HSE06 hybrid DFT predicts that MgLaY (I4mm) has a mean atomic volume of 32.0 A^3/atom.

MACE-MPA-0 (machine-learned potential) predicts that lithium zinc aluminum oxide (LiZn₂AlO₄) (I4̄2m, #121) has a lowest optical-branch frequency at the BZ center (negative for an imaginary mode) of 153.3 cm-1.

r2SCAN meta-GGA predicts that cesium cadmium arsenide (CsCd₄As₃) (P4/mmm, #123) (remark: without LO-TO splitting) has a top zone-centre optical mode of 184 cm-1.

DFT (PBEsol) predicts that hafnon (hafnium orthosilicate) (under biaxial strain of +1% in the (110) plane) has a calculated minimum direct energy gap of 5.699 eV.

DFT (PBEsol) predicts that the Mo-Cd compound MoCd₄ (Im3̄m, #229) (at the lattice parameters of MoIn₄) has a net spin moment of 0.43 μ_B/atom.

PET-OMat-S (machine-learned potential) predicts that Pd2Tl3 (P-3m1) (-2.4% biaxial strain in the (10-10) plane) has a mean atomic volume of 22.8 A^3/atom.

DFT (PBEsol) gives Rb₃PSe₄ (I4̄3m, #217) an electron effective mass of 0.71 mₑ.

r2SCAN+D3(BJ)-ATM gives Ga₇P₂As₂Sb₃ (R3m, #160) an enthalpy of formation of -0.30 eV per atom.

DFT (PBEsol) predicts that AuPdCuSn (I-4m2) has a mean atomic volume of 15.9 A^3/atom.

PET-MAD-S 1.6 (machine-learned potential) gives Ga₂InN₂As (P3m1, #156) a c44 of 48.25 GPa, a Poisson's ratio (Voigt–Reuss–Hill average) of 0.308, a H_V (empirical estimate) of 7.428 GPa, a longitudinal sound speed in the polycrystalline material of 5.397 km/s, a transverse elastic wave velocity in the polycrystal of 2.843 km/s and a Debye temperature Θ_D from the average sound velocity of 373.7 K.

MACE-MPA-0 (machine-learned potential) gives strontium iron rhodium phosphide (SrFeRhP₂) (I4̄m2, #119) a bulk modulus B of 83 GPa.

rVV10 gives manganese disulfide (R3̄m, #166) (under biaxial strain of +3.6% in the (0001) plane) a lowest optical-branch frequency at the BZ center (negative for an imaginary mode) of 237.2 cm-1.